DFT results

r²SCAN+rVV10 predicts that CuIn3Sb2Te2 (space group P-4m2) has a minimum Grüneisen parameter of zone-center modes above 50 cm⁻¹ of 1.18, a Grüneisen constant of the highest-wavenumber vibration at the Brillouin zone centre of 1.18, a pressure derivative of the highest Raman-active phonon frequency of 4.55 cm⁻¹ per GPa, a slope of wavenumber versus pressure for the highest mode at the Brillouin zone centre of 4.55 cm⁻¹ per GPa, a highest zone-centre vibrational wavenumber excluding the longitudinal-optical (LO) shift of 187 cm⁻¹ and a bulk modulus from hydrostatic compression of 48 GPa.

r²SCAN gives BaLaCuTe3 (space group Cmcm) a minimum Grüneisen parameter of zone-center modes above 50 cm⁻¹ of 0.67, a Grüneisen constant of the highest-wavenumber vibration at the Brillouin zone centre of 0.95, a slope of wavenumber versus pressure for the highest mode at the Brillouin zone centre of 4.09 cm⁻¹ per GPa, a highest zone-centre vibrational wavenumber excluding the longitudinal-optical (LO) shift of 151 cm⁻¹, a frequency–pressure slope of the highest-lying Raman line of 4.16 cm⁻¹ per GPa and a bulk modulus from hydrostatic compression of 35 GPa.

r²SCAN gives WGe2 (tungsten digermanide) (space group I4/mmm) a minimum Grüneisen parameter of zone-center modes above 50 cm⁻¹ of 1.48, a Grüneisen constant of the highest-wavenumber vibration at the Brillouin zone centre of 1.48, a slope of wavenumber versus pressure for the highest mode at the Brillouin zone centre of 2.18 cm⁻¹ per GPa, a highest zone-centre vibrational wavenumber excluding the longitudinal-optical (LO) shift of 271 cm⁻¹, a pressure derivative of the highest Raman-active phonon frequency of 2.18 cm⁻¹ per GPa and a bulk modulus from hydrostatic compression of 185 GPa.

r²SCAN gives LaCoSi3 (space group I4mm) a minimum Grüneisen parameter of zone-center modes above 50 cm⁻¹ of 1.42, a Grüneisen constant of the highest-wavenumber vibration at the Brillouin zone centre of 1.60, a slope of wavenumber versus pressure for the highest mode at the Brillouin zone centre of 4.70 cm⁻¹ per GPa, a highest zone-centre vibrational wavenumber excluding the longitudinal-optical (LO) shift of 350 cm⁻¹, a pressure derivative of the highest Raman-active phonon frequency of 4.70 cm⁻¹ per GPa and a bulk modulus from hydrostatic compression of 119 GPa.

r²SCAN predicts that Zn3Al2S6 (space group R3) has a minimum Grüneisen parameter of zone-center modes above 50 cm⁻¹ of -0.20, a Grüneisen constant of the highest-wavenumber vibration at the Brillouin zone centre of 0.61, a slope of wavenumber versus pressure for the highest mode at the Brillouin zone centre of 5.02 cm⁻¹ per GPa, a highest zone-centre vibrational wavenumber excluding the longitudinal-optical (LO) shift of 441 cm⁻¹, a pressure derivative of the highest Raman-active phonon frequency of 5.02 cm⁻¹ per GPa and a bulk modulus from hydrostatic compression of 53 GPa.

r²SCAN predicts that stannite Cu2CdSiTe4 has a minimum Grüneisen parameter of zone-center modes above 50 cm⁻¹ of -0.10, a Grüneisen constant of the highest-wavenumber vibration at the Brillouin zone centre of 1.25, a slope of wavenumber versus pressure for the highest mode at the Brillouin zone centre of 7.88 cm⁻¹ per GPa, a highest zone-centre vibrational wavenumber excluding the longitudinal-optical (LO) shift of 350 cm⁻¹, a frequency–pressure slope of the highest-lying Raman line of 7.88 cm⁻¹ per GPa and a bulk modulus from hydrostatic compression of 55 GPa.

r²SCAN gives AgAl5S8 (space group F-43m) a minimum Grüneisen parameter of zone-center modes above 50 cm⁻¹ of 0.52, a Grüneisen constant of the highest-wavenumber vibration at the Brillouin zone centre of 1.35, a slope of wavenumber versus pressure for the highest mode at the Brillouin zone centre of 6.93 cm⁻¹ per GPa, a highest zone-centre vibrational wavenumber excluding the longitudinal-optical (LO) shift of 471 cm⁻¹, a pressure derivative of the highest Raman-active phonon frequency of 6.93 cm⁻¹ per GPa and a bulk modulus from hydrostatic compression of 92 GPa.

r²SCAN gives orthorhombic molybdenum digermanide a minimum Grüneisen parameter of zone-center modes above 50 cm⁻¹ of 0.93, a Grüneisen constant of the highest-wavenumber vibration at the Brillouin zone centre of 1.71, a slope of wavenumber versus pressure for the highest mode at the Brillouin zone centre of 2.98 cm⁻¹ per GPa, a highest zone-centre vibrational wavenumber excluding the longitudinal-optical (LO) shift of 299 cm⁻¹, a pressure derivative of the highest Raman-active phonon frequency of 2.95 cm⁻¹ per GPa and a bulk modulus from hydrostatic compression of 171 GPa.

r²SCAN predicts that Ti2MoGe2 (space group P4/mbm) has a minimum Grüneisen parameter of zone-center modes above 50 cm⁻¹ of 1.14, a Grüneisen constant of the highest-wavenumber vibration at the Brillouin zone centre of 1.89, a slope of wavenumber versus pressure for the highest mode at the Brillouin zone centre of 3.81 cm⁻¹ per GPa, a highest zone-centre vibrational wavenumber excluding the longitudinal-optical (LO) shift of 335 cm⁻¹, a pressure derivative of the highest Raman-active phonon frequency of 3.81 cm⁻¹ per GPa and a bulk modulus from hydrostatic compression of 166 GPa.